Calculated properties

With scalar-relativistic MP2, we obtain for the Ga–Rh pair (neutral atoms, isolated) (lowest state found, E(AB) − E(A) − E(B)) (remark: not checked against measurements; far from CCSD(T), as second order isn't enough) an interaction energy (1.5 Å apart) of 9.707 eV, an interaction energy (1.6 Å apart) of 3.943 eV, an interaction energy (1.8 Å apart) of -1.898 eV and an interaction energy (2 Å apart) of -3.955 eV.
With scalar-relativistic CCSD(T), we obtain for the As–Hg pair (neutral atoms, isolated) (lowest state found, E(AB) − E(A) − E(B)) (remark: not checked against measurements) an interaction energy (1.8 Å apart) of 6.531 eV, an interaction energy (2 Å apart) of 2.752 eV, an interaction energy (2.2 Å apart) of 1.312 eV, an interaction energy (2.4 Å apart) of 0.577 eV, an interaction energy (2.6 Å apart) of 0.242 eV and an interaction energy (2.8 Å apart) of 0.102 eV.